r2SCAN run on Y3CuSnS7(10-10) surface [P6_3, no. 173] finished: VBM depth below vacuum = 5.80 eV
r2SCAN run on TlCu2Se2(105) surface [I4/mmm, no. 139] finished: surface energy = 0.28 J m⁻²
r2SCAN+rVV10 run on SeO2 [Pna2_1, no. 33] finished: enthalpy of formation = -0.72 eV atom⁻¹; vs experiment: SeO2 (P42/mbc): formation enthalpy = -226 kJ/mol
r2SCAN+rVV10 run on BaCu2SiTe4 [I-42m] finished: enthalpy of formation = -0.52 eV atom⁻¹